r2SCAN gives the (10-11) surface of FeCo2Ni2 (R-3m) (6.4 Å film) a work function φ of 4.61 eV.

HSE12s predicts that the (001) surface of Pt2Pd5 (C2/m) (18.2 Å film) has a work function φ of 4.79 eV.

MS-PBEl predicts that a (001) film of Sc3Zr2Co2 (about 15 Å thick (on the ordered crystal's own axes)) has a work function φ of 2.65 eV.

HSEsol predicts that a (110) slab of HfIr<sub>5</sub>Ta<sub>4</sub> (#123) (8.1-Å-thick slab) has a work function φ of 4.55 eV.

r2SCAN predicts that the (11-20) surface of MgYRh4Sb2 (R-3m) (11.1 Å film) has a work function φ of 3.94 eV.

PBEsol predicts that a (100) slab of Mg<sub>3</sub>Rh<sub>4</sub>W (#139) (6.5-Å-thick slab) has a work function φ of 4.44 eV.

r²SCAN+rVV10 predicts that a (110) slab of Ba<sub>2</sub>MnO<sub>6</sub>Po (#225) (8.7-Å-thick slab) (remark: not the ground state) has a work function φ of 4.34 eV.

r2SCAN gives a (010) slab of PdPtSi (#38) (3.7-Å-thick slab) a work function φ of 4.82 eV.

r2SCAN predicts that a (110) slab of In<sub>4</sub>IrSc<sub>5</sub> (#123) (4.5-Å-thick slab) has a work function φ of 3.80 eV.

TASK gives a (100) film of As<sub>2</sub>Cu<sub>2</sub>Sr (≈11-Å-thick layer with the outermost Cu substituted by Ag, indices in the ordered crystal's lattice basis) a work function φ of 3.51 eV.

LDA predicts that a (110) slab of Al<sub>2</sub>InTi<sub>3</sub> (#123) (8.1-Å-thick slab) has a work function φ of 4.27 eV.

HSE06 predicts that a (100) slab of In<sub>5</sub>Pt (#11) (8.3-Å-thick slab) has a work function φ of 4.02 eV.

PBEsol gives the (101) surface of Ba2Ag6As5 (I4/mmm) (4.5 Å film) a work function φ of 2.91 eV.

PBEsol gives a (100) slab of HfNb<sub>2</sub>Sn<sub>2</sub>Zr (#107) (8.0-Å-thick slab) a work function φ of 4.30 eV.

MS-B86bl gives a (110) film of AgMgY<sub>2</sub> (thickness ~10 Å, Cd replacing the outermost Ag atoms) a work function φ of 3.67 eV.

PBEsol predicts that the (010) surface of Ta5Pd (Cmmm) (6.7 Å film) has a work function φ of 4.75 eV.

r²SCAN+rVV10 predicts that a (10-10) slab of Ca<sub>3</sub>Ge<sub>2</sub>In<sub>3</sub>Ni (#189) (18.9-Å-thick slab) has a work function φ of 3.34 eV.

PBEsol gives a (110) slab of Au<sub>5</sub>Ti<sub>3</sub> (#123) (12.0-Å-thick slab) a work function φ of 4.64 eV.

r2SCAN gives a (100) film of RuIn3 (about 10 Å thick, with Ga for the outermost In) a work function φ of 4.33 eV.

r²SCAN+SOC gives the (10-10) surface of ScZnIn (P-62m) (6.6 Å film) a work function φ of 3.87 eV.

PBEsol predicts that the (11-20) surface of MnCuGa (P-6m2) (4.1 Å film) has a work function φ of 4.63 eV.

PBEsol gives a (110) slab of As<sub>2</sub>Cr (#36) (8.8-Å-thick slab) (remark: doubtful) a work function φ of 4.08 eV.

LDA+SOC predicts that a (010) slab of Ga (#63) (8.0-Å-thick slab) has a work function φ of 4.56 eV. In experiments on Ga (phase not stated), the work function is 4.2 eV (polycrystal or average over low-index faces).

r2SCAN predicts that a (100) slab of Au<sub>2</sub>Pd<sub>5</sub>V (#139) (9.8-Å-thick slab) (remark: doubtful) has a work function φ of 4.96 eV.

LDA predicts that a sheet of Pt<sub>2</sub>Se<sub>3</sub>Te (#11) (3 layers thick) has a work function φ of 5.13 eV.

LDA gives a (0001) slab of Al<sub>4</sub>Ir<sub>3</sub> (#166) (20.2-Å-thick slab) a work function φ of 4.68 eV.

PBEsol predicts that the (100) surface of ZrAuGe2 (P4/nmm) (13.6 Å film) has a work function φ of 4.55 eV.

HSE06 gives the (11-20) surface of WMo3Ru4 (P-6m2) (6.9 Å film) a work function φ of 4.12 eV.

HSE06 gives a (101) slab of AlSc<sub>5</sub>Zn<sub>4</sub> (#123) (6.5-Å-thick slab) a work function φ of 3.55 eV.

MS0 gives a (100) slab of N<sub>5</sub>Zr<sub>4</sub> (#87) (14.4-Å-thick slab) a work function φ of 2.14 eV.

PBEsol+D3(BJ) gives a (11-20) slab of CuTe<sub>2</sub>Zn (#156) (6.2-Å-thick slab) a work function φ of 5.31 eV.

r2SCAN predicts that the (110) surface of ScPtAgZn (F-43m) (6.8 Å film) has a work function φ of 4.11 eV.